First-principles data

Within mBJ, orthorhombic AuMgRbTe2 (Cmme, orthorhombic) is found to have an effective mass of electrons of 0.44 mₑ. Within HSE06, cubic AlMoWTi(110) surface (F-43m, cubic) (8.8 Å thick film) is found to have a density of electronic states g(E) within roughly 0.2 eV on either side of the Fermi level of 0.396 states/eV per atom. A neutral vacancy on the Ba sublattice (site 1 of 2) in trigonal Fe2NbBa3O9 (P-3m1, trigonal) (30 atoms per supercell) was studied in r2SCAN (remark: doubtful: the average over energy may be far from the value at the Fermi level itself, and can even change the other way), where its density of electronic states g(E) within roughly 0.4 eV on either side of the Fermi level equals 0.204 states/eV per atom and its spin polarization ratio near the Fermi energy equals 14.89 %. tetragonal AmOCl(100) surface (P4/nmm, tetragonal) (7.9 Å thick film) was studied in HSEsol (remark: doubtful), where its electron affinity equals 3.16 eV. Within PBEsol, Hg substituting for Li in LiVN2 (I-42d) (1 in 8) (remark: doubtful) is found to have a total spin magnetic moment of the cell of 0.353 μB and a largest local magnetic moment (spin contribution) of 0.047 μB. MgCdSn2O6 (R3) was studied in PBEsol, where its formation energy from the elements equals -1.86 eV atom⁻¹. tetragonal ZnPt7Ca2P3 (I-4m2, tetragonal) was studied in rev-vdW-DF2, where its density of electronic states g(E) within roughly 0.4 eV on either side of the Fermi level equals 0.323 states/eV per atom. orthorhombic MoW6Ta5 (Immm, orthorhombic) was studied in HSE06, where its density of electronic states g(E) within roughly 0.4 eV on either side of the Fermi level equals 0.552 states/eV per atom. Within r2SCAN+rVV10, a Pb-on-In substitution in orthorhombic InS (Pnnm, orthorhombic) (1/16 substitution) (remark: doubtful) is found to have a substitution energy E_sub of 1.05 eV. Within PBEsol, the (110) surface of TiIrCoSi (F-43m) (8.3 Å film) (remark: not the ground state) is found to have a γ_surf of 1.79 J m-2. Within OFR2, a sheet of MoSeTe (Pnnm) (3 layers) is found to have an electron affinity of 3.86 eV. A Cl-on-O substitution in rhombohedral IrCaSr3O6 (R-3c, rhombohedral) (1/24 substitution) was studied in MACE-MPA-0 (machine-learned potential), where its substitution energy E_sub equals 1.79 eV. Within r2SCAN+SOC, tetragonal TcTl2FCl5 (I4mm, tetragonal) is found to have an atomic volume of 25.2 Å3/atom. Within MS-PBEl, the (010) surface of Cs2Cd2SnTe4 (C2/m) (7.0 Å film) is found to have an electron affinity of 2.05 eV. cubic Ir3Fe (Pm-3m, cubic) was studied in PBEsol (remark: doubtful), where its density of electronic states g(E) within roughly 0.4 eV on either side of the Fermi level equals 1.139 states/eV per atom and its largest local magnetic moment (spin contribution) equals 0.000 μB. A (10-11)-oriented film of GaIn2Sr4 (film thickness ~14 Å, plane indexed on the ordered lattice, La replacing the outermost Sr atoms) was studied in PBEsol, where its E_vac − EF equals 3.00 eV. rhombohedral ZnPt2Rh(11-20) surface (R-3m, rhombohedral) (9.6 Å thick film) was studied in r2SCAN+D3(BJ), where its E_vac − EF equals 4.74 eV. Within PBEsol, a Sb-on-As substitution (site 2 of 3) in tetragonal Cu3MnSr2As4 (P-4m2, tetragonal) (1/16 substitution) (remark: not the ground state) is found to have a density of electronic states g(E) within roughly 0.4 eV on either side of the Fermi level of 0.356 states/eV per atom, a spin polarization ratio near the Fermi energy of -20.19 %, a total spin magnetic moment of the cell of 17.65 μB and a largest local magnetic moment (spin contribution) of 3.716 μB. A neutral O vacancy (site 2 of 2) in Cs4O5At (I4) (30-atom cell, from the pure elements) was studied in PBEsol, where its formation enthalpy equals 0.47 eV. A Cu-on-Ni substitution in tetragonal AuNiTaTi (P4mm, tetragonal) (1/8 substitution) was studied in PBEsol, where its density of electronic states g(E) within roughly 0.4 eV on either side of the Fermi level equals 0.539 states/eV per atom. Within r2SCAN, a N-on-C substitution in rhombohedral RhTi2C (R-3m, rhombohedral) (1/7 substitution) is found to have a substitution energy E_sub of -2.03 eV. orthorhombic KRbC2(010) surface (Pnma, orthorhombic) (8.6 Å thick film) was studied in r2SCAN, where its calculated smallest direct gap equals 3.190 eV. monoclinic PtY2Si (P2_1/m, monoclinic) was studied in PBEsol, where its density of electronic states g(E) within roughly 0.2 eV on either side of the Fermi level equals 0.455 states/eV per atom. orthorhombic Zn3NiCo2Ir3Y6 (Imm2, orthorhombic) was studied in r2SCAN, where its density of electronic states g(E) within roughly 0.4 eV on either side of the Fermi level equals 0.634 states/eV per atom and its energy of mixing ΔE_mix (reference states: Y2IrCoZn and Y2IrNiZn, both in space group Imm2) equals 1.583 meV/atom.